With BEEF-vdW, we obtain for a thin (110)-oriented layer of Mg3Ir2Ag (about 11 Å thick (on the ordered crystal's own axes), with Pd for the outermost Ag) a DOS near EF (about ±0.2 eV) of 0.470 states/eV per atom.
With BEEF-vdW, we obtain for a (100)-oriented RuCo4Ni2 surface (I4mm) (6.3 Å film) (remark: doubtful: the cells may differ in a second way, such as a distortion that only some of them made, so their differences needn't come from the stated change) a DOS near EF (about ±0.2 eV) of 1.280 states/eV per atom, a spin polarization near the Fermi level of -49.80 % and a maximum spin magnetic moment on a single atom of 1.878 μB.
With PBEsol, we obtain for a (101)-oriented LaGa6 surface (P4/nbm) (9.4 Å film) a DOS near EF (about ±0.2 eV) of 0.373 states/eV per atom.
Calculations on a (001)-oriented Pt2Pd8Sn surface (C2/m) (11.9 Å film) with HSE06 yield a DOS near EF (about ±0.2 eV) of 0.824 states/eV per atom.
With PBEsol, we obtain for a (100)-oriented SrCuRhSb2 surface (P4/nmm) (4.5 Å film) a DOS near EF (about ±0.2 eV) of 0.469 states/eV per atom.
With HSEsol, we obtain for AlB2-type MgB2 (P6/mmm) a DOS near EF (about ±0.2 eV) of 0.197 states/eV per atom and a mean carrier speed at the Fermi energy of 9.363 10⁵ m/s.
With rev-vdW-DF2, we obtain for a (110)-oriented TiNbSi4 surface (F222) (8.3 Å film) a DOS near EF (about ±0.2 eV) of 0.481 states/eV per atom.
Calculations on the (10-10) surface of Zr3Co2Cu3 (P-62m) (5.7 Å film) with HSE06 yield a DOS near EF (about ±0.2 eV) of 0.633 states/eV per atom.
Calculations on MgRh2Ni (I-4m2) with LDA yield a DOS near EF (about ±0.2 eV) of 1.155 states/eV per atom and a mean carrier speed at the Fermi energy of 1.982 10⁵ m/s.
Calculations on the (311) surface of L12 Pt3Ag (Pm-3m) (4.8 Å film) with r2SCAN+SOC yield a DOS near EF (about ±0.2 eV) of 1.075 states/eV per atom.
Calculations on a (110)-oriented V4Pt5Au surface (P4/mmm) (5.7 Å film) with r2SCAN yield a DOS near EF (about ±0.2 eV) of 0.905 states/eV per atom.
Calculations on a (111)-oriented Fr2TaCl6 surface (Fm-3m) (6.0 Å film) with r2SCAN+SOC yield a DOS near EF (about ±0.2 eV) of 1.125 states/eV per atom.
Calculations on rock-salt GdP with OFR2 yield a DOS near EF (about ±0.2 eV) of 0.089 states/eV per atom, a spin polarization near the Fermi level of 45.29 % and a maximum spin magnetic moment on a single atom of 6.666 μB.
With HSE12, we obtain for a (110)-oriented Sr4GaBi surface (C2/c) (15.1 Å film) (remark: doubtful: a label or description may not fit the structure that was computed) a DOS near EF (about ±0.2 eV) of 0.338 states/eV per atom.
Calculations on the (11-20) surface of Co2Pt2Ni3 (R3m) (5.2 Å film) with PBEsol (remark: doubtful: the cell isn't fully relaxed) yield a DOS near EF (about ±0.2 eV) of 1.330 states/eV per atom, a spin polarization near the Fermi level of -72.90 % and a maximum spin magnetic moment on a single atom of 2.023 μB.
With r2SCAN+D4, we obtain for a (001)-oriented AgAl surface (Fd-3m) (6.0 Å film) (remark: doubtful) a DOS near EF (about ±0.2 eV) of 0.309 states/eV per atom.
Calculations on the (110) surface of Hf2MnIr (P4/mmm) (6.7 Å film) with PBEsol yield a DOS near EF (about ±0.2 eV) of 0.924 states/eV per atom, a spin polarization near the Fermi level of -39.30 % and a maximum spin magnetic moment on a single atom of 2.429 μB.
Calculations on a (101)-oriented ZrNb2N surface (P4/nmm) (9.4 Å film) with r2SCAN yield a DOS near EF (about ±0.2 eV) of 0.817 states/eV per atom.
Calculations on a (100)-oriented LaIrAl3 surface (I4mm) (8.6 Å film) with BLYP (remark: doubtful) yield a DOS near EF (about ±0.2 eV) of 0.635 states/eV per atom.
Calculations on a (11-20)-oriented Mg4RhPd2Au surface (R-3m) (11.1 Å film) with rev-vdW-DF2 yield a DOS near EF (about ±0.2 eV) of 0.377 states/eV per atom.
Calculations on a thin (110)-oriented layer of WIr (about 8 Å thick ({100} on the underlying cubic axes), with Pt for the outermost Ir) with r2SCAN yield a DOS near EF (about ±0.2 eV) of 0.592 states/eV per atom.
Calculations on D03 Ta3W with PBEsol yield a DOS near EF (about ±0.2 eV) of 1.017 states/eV per atom and a mean carrier speed at the Fermi energy of 6.357 10⁵ m/s.
With BEEF-vdW, we obtain for Fe4CoAl (P4/mmm) a DOS near EF (about ±0.2 eV) of 0.839 states/eV per atom, a spin polarization near the Fermi level of -61.23 % and a maximum spin magnetic moment on a single atom of 2.652 μB.
Calculations on a (110)-oriented CoCu2Al4 surface (C2/m) (7.9 Å film) with HISS yield a DOS near EF (about ±0.2 eV) of 0.281 states/eV per atom.
With r2SCAN, we obtain for a (100)-oriented Cu8Al3 surface (C2/m) (4.0 Å film) (remark: doubtful) a DOS near EF (about ±0.2 eV) of 0.404 states/eV per atom.
Calculations on a thin (111)-oriented layer of Nb (about 11 Å thick, with W for the outermost Nb) with HSE06 yield a DOS near EF (about ±0.2 eV) of 0.897 states/eV per atom.
With HSE06, we obtain for the (10-10) surface of TaW6 (R-3) (6.8 Å film) a DOS near EF (about ±0.2 eV) of 0.657 states/eV per atom.
With PBEsol, we obtain for a (311)-oriented L12 ScRh3 surface (5.8 Å film) a DOS near EF (about ±0.2 eV) of 1.205 states/eV per atom.
Calculations on a (0001)-oriented ScTi3In3 surface (P6_3/m) (9.4 Å film) with HSE06 yield a DOS near EF (about ±0.2 eV) of 0.544 states/eV per atom.
Calculations on a (101)-oriented Pt4AgZn5 surface (P4/mmm) (8.4 Å film) with r2SCAN yield a DOS near EF (about ±0.2 eV) of 0.306 states/eV per atom.
With HSE06, we obtain for a (100)-oriented Ti5ZnGa2 surface (I4/mmm) (9.9 Å film) a DOS near EF (about ±0.2 eV) of 0.707 states/eV per atom.
With PBEsol, we obtain for TmZnSn2 (P4/nmm) a DOS near EF (about ±0.2 eV) of 2.689 states/eV per atom, a spin polarization near the Fermi level of -83.01 % and a maximum spin magnetic moment on a single atom of 1.282 μB.